{"formula": "α-cristobalite SiO2(101) with 4.9 Q³ silanols/nm²", "case": "C atom (in C6H17N2OZr; bonded to 3 H and C; one of 2 alike) of the adsorbed product of the step O-Zr(NEtMe)3* + H2O → O-Zr(NEtMe)2(OH)* + HNEtMe (earlier: Zr(NEtMe)4 binds at O-H and loses NEtMe as HNEtMe), coverage 0.61 per nm²", "xc": "HSE06 ΔSCF on r2SCAN+rVV10 geometries", "remark": "not checked against measurements; the product may have lower forms", "core-level C 1s binding-energy shift (relative to C bonded to 3 H and C in gaseous Zr(NEtMe)4) [eV]": -0.38}
{"formula": "monoclinic HfO2", "sg": "P21/c", "case": "C(O)–F(O) complex, charge -1, on the O site with 4 Hf at 2.14 to 2.25 Å and the O site with 3 Hf at 2.04 to 2.14 Å, atom: C with 4 Hf at 2.11 to 2.14 Å, 1 F at 2.60 Å and 2 O at 2.68 to 2.73 Å, part of the defect", "xc": "r2SCAN ΔSCF", "remark": "such values missed their lab check", "C 1s core-level binding energy shift relative to interstitial C in charge state +4 [eV]": -12.06, "initial-state contribution to the C 1s core-level shift relative to interstitial C in charge state +4 [eV]": -10.58, "final-state contribution to the C 1s core-level shift relative to interstitial C in charge state +4 [eV]": -1.48}
{"formula": "p(2×2) asymmetric-dimer reconstruction of clean Si(100)", "case": "C atom (in CH3; bonded to 3 H, and to Si of the surface; one of 2 alike) of reacted InMe3 (split into CH3In (on Si) and 2 × CH3 (on Si)), coverage 0.85 per nm²", "xc": "HSE06 ΔSCF on r2SCAN+rVV10 geometries", "remark": "not checked against measurements; other products may be lower", "C 1s core-level shift relative to C bonded to 3 H and In in gas-phase InMe3 [eV]": -0.39}
{"formula": "bare Mo(110)", "case": "C atom (in C2H6N; bonded to 3 H and N; one of 2 alike) of reacted Mo(NtBu)2(NMe2)2 (split into C10H24MoN3 (on Mo) and C2H6N (on Mo)), coverage 0.65 per nm²", "xc": "r2SCAN ΔSCF on r2SCAN+rVV10 geometries", "remark": "not checked against measurements; other products may be lower", "core-level C 1s binding-energy shift (relative to C bonded to 3 H and N in gaseous Mo(NtBu)2(NMe2)2, after adding the adsorbate-free surface's work function) [eV]": -0.63, "initial-state part of the C 1s shift (relative to C bonded to 3 H and N in gaseous Mo(NtBu)2(NMe2)2, after adding the adsorbate-free surface's work function) [eV]": 1.70, "final-state (screening) part of the C 1s shift (relative to C bonded to 3 H and N in gaseous Mo(NtBu)2(NMe2)2, after adding the adsorbate-free surface's work function) [eV]": -2.33}
{"formula": "hydroxylated α-Al2O3(0001) slab carrying 15.3 bridging OH groups per square nanometer of surface", "case": "C atom (in C4H12NSi; bonded to 3 H and C; one of 3 alike) of the adsorbed product of the step O-H* + SiH2(NHtBu)2 → O-SiH2(NHtBu)* + tBuNH2, coverage 0.73 per nm²", "xc": "HSE06 ΔSCF on r2SCAN+rVV10 geometries", "remark": "not checked against measurements; the product may have lower forms", "core-level C 1s binding-energy shift (relative to C bonded to 3 H and C in gaseous SiH2(NHtBu)2) [eV]": -0.69}
{"formula": "Ru(0001)-(2×2) with 0.25 ML of O in hcp sites", "case": "C atom (in C9H9O3Ru; bonded to 2 H, C and Ru; C-C 1.42 Å, C-Ru 2.25 Å) of the adsorbed product of the step Ru(dmbd)(CO)3 → C9H9O3Ru* + H* (Ru(dmbd)(CO)3 dissociates at a C-H bond of one of the diene's methyls; dmbd = 2,3-dimethylbutadiene), coverage 0.99 per nm²", "xc": "r2SCAN ΔSCF on r2SCAN+rVV10 geometries", "remark": "not checked against measurements; the product may have lower forms", "core-level C 1s binding-energy shift (relative to C bonded to 2 H, C and Ru in gaseous Ru(dmbd)(CO)3, after adding the adsorbate-free surface's work function) [eV]": -0.27, "initial-state part of the C 1s shift (relative to C bonded to 2 H, C and Ru in gaseous Ru(dmbd)(CO)3, after adding the adsorbate-free surface's work function) [eV]": 1.80, "final-state (screening) part of the C 1s shift (relative to C bonded to 2 H, C and Ru in gaseous Ru(dmbd)(CO)3, after adding the adsorbate-free surface's work function) [eV]": -2.07}
{"formula": "clean (110)-oriented RuAl surface", "case": "C atom (bonded to 3 F and C; one of 2 alike) of intact adsorbed hexafluoroacetylacetone (enol), coverage 1.00 per nm²", "xc": "r2SCAN ΔSCF on r2SCAN+rVV10 geometries", "remark": "not checked against measurements", "core-level C 1s binding-energy shift (relative to C bonded to 3 F and C in gaseous Hhfac, 1.32, 1.34, 1.35 and 1.54 Å from its heavy neighbours, after adding the adsorbate-free surface's work function) [eV]": -2.47, "initial-state part of the C 1s shift (relative to C bonded to 3 F and C in gaseous Hhfac, 1.32, 1.34, 1.35 and 1.54 Å from its heavy neighbours, after adding the adsorbate-free surface's work function) [eV]": -0.27, "final-state (screening) part of the C 1s shift (relative to C bonded to 3 F and C in gaseous Hhfac, 1.32, 1.34, 1.35 and 1.54 Å from its heavy neighbours, after adding the adsorbate-free surface's work function) [eV]": -2.20}
{"formula": "clean (10-10)-oriented AlN surface", "case": "C atom (in CH3; bonded to 3 H, and to Al of the surface) of reacted SiHMe3 (split into C2H7Si (on Al and N) and CH3 (on Al)), coverage 1.08 per nm²", "xc": "HSE06 ΔSCF on r2SCAN+rVV10 geometries", "remark": "not checked against measurements; other products may be lower", "core-level C 1s binding-energy shift (relative to C bonded to 3 H and Si in gaseous SiHMe3) [eV]": -1.96}